First-principles data

At the rev-vdW-DF2 level, the CH₃CH₂OH* → CH₃CHOH* + H* step on the (0001) facet of Ru precovered with 1.3 COD per nm² (1.59 nm² cell, cod: 1,5-cyclooctadiene) (remark: this method missed its lab check on clean surfaces' barriers) shows a forward activation barrier from the adsorbed reactant of 0.77 eV and a reverse E_a relative to isolated adsorbed products of 0.92 eV.

According to r2SCAN+rVV10//rev-vdW-DF2, the dissociation of adsorbed Ir(CH₂CHCH₂)₃ into adsorbed Ir(CH₂CHCH₂)₂(CH₂CHCH) and H on CH₂CHCH₂-precovered Ir(111) (1.9 CH₂CHCH₂ per nm²) (surface cell area 1.61 nm²) (remark: the same calculation in rev-vdW-DF2 missed its lab check on clean surfaces' barriers) has a forward activation barrier from the adsorbed reactant of 0.78 eV.

According to RPBE//rev-vdW-DF2, the elementary step HCHO* → CH₂* + O* on Br-covered Mo(110) with 6.2 preadsorbed Br atoms per nm² (surface cell area 1.12 nm²) has a forward activation barrier from the adsorbed reactant of 0.40 eV, a reverse E_a relative to isolated adsorbed products of 2.21 eV and a transition-state energy relative to that on the clean surface, both referenced to the gas phase of 0.78 eV.